Formula; Space group; Case; Functional; Remark; Binding energy of interstitial P to the vacancy (positive if they attract, without zero-point energy) [eV]; Binding energy of interstitial P to the vacancy (positive if they attract, with zero-point energy from r2SCAN) [eV]
tantalum nitride; #187; P bound to the Ta vacancy, P adjacent to 2 N; r²SCAN+rVV10 on rescaled r²SCAN geometries; "not checked against measurements; the small cell strains the interstitial, raising its energy"; 5.85; 5.90